Computed values

| crystal | system | theory | remark | result |
|---|---|---|---|---|
| non-crystalline SiOₓ of composition x = 1.75 (Si<sub>40</sub>O<sub>70</sub> cell) | reaction Si-Si + NH3 → Si-NH2 + H-Si of one molecule with one Si-Si bond, transition state at a representative Si–Si bond (2.35 Å), attacked Si environment 3 O + 1 Si, leaving Si environment 3 O + 1 Si at 102°, 103° and 132° to the bond | r2SCAN+rVV10 | the glass is a bond-switching model; other bonds change too | imaginary frequency ω<sub>i</sub> of the unstable mode in an otherwise rigid glass 1252 1/cm; distance d between the Si at the site of attack and the leaving Si 2.71 Å; Si···N separation of the attacked centre and the guest molecule's N 1.88 Å; distance between the attacking molecule's nitrogen and the transferring hydrogen 1.42 Å; distance between the leaving Si and the transferred H 1.71 Å |
| hydrogenated amorphous carbon (a-C:H) with 36% H (modelled as C96H54) | reaction C=C + NH3 → C(NH2)-CH of one molecule with one C=C bond, at one 1.35 Å bond picked as typical, with the attacked C bonded to 3 C, and the double bond's other C to 1 H and 2 C at angles of 120° and 124° to the bond, at the transition state | r2SCAN+rVV10 | the glass is a bond-switching model | imaginary frequency ω<sub>i</sub> of the unstable mode in an otherwise rigid glass 1160 1/cm; distance from the attacked C to the double bond's other C 1.52 Å; C···N separation of the attacked centre and the guest molecule's N 1.53 Å; distance between the attacking molecule's nitrogen and the transferring hydrogen 1.14 Å; distance from the double bond's other C to the transferred H 1.62 Å |
| amorphous SnO<sub>2</sub> network | reaction Sn-O + H2O → Sn-OH + H-O of one molecule with one Sn-O bond, TS for attack on Sn at one typical site: 2.05 Å bond, Sn with 6 O neighbors, leaving O with 3 Sn neighbors, angles to the bond 102° and 130° | r2SCAN+rVV10 | a learned potential made the glass; other bonds change too; the attacked bond doesn't fully break | imaginary frequency ω<sub>i</sub> of the unstable mode in an otherwise rigid glass 144 1/cm; distance of the departing oxygen atom from the attacked tin atom 2.59 Å; Sn···O separation of the attacked centre and the guest molecule's O 2.55 Å; distance between the attacking molecule's oxygen and the transferring hydrogen 1.39 Å; distance between the leaving O and the transferred H 1.05 Å |
| amorphous GeSe<sub>2</sub> network | reaction Ge-Se + HBr → Ge-Br + H-Se of one molecule with one Ge-Se bond, in the activated complex for reaction at Ge in 4-fold Se coordination, cleaving a typical 2.36 Å bond to Se that links 2 Ge at an angle of 102° | r2SCAN+rVV10 | a learned potential made the glass | imaginary frequency ω<sub>i</sub> of the unstable mode in an otherwise rigid glass 168 1/cm; distance of the departing selenium atom from the attacked germanium atom 2.55 Å; Ge···Br separation of the attacked centre and the guest molecule's Br 2.91 Å; distance between the attacking molecule's bromine and the transferring hydrogen 1.99 Å; distance between the leaving Se and the transferred H 1.57 Å |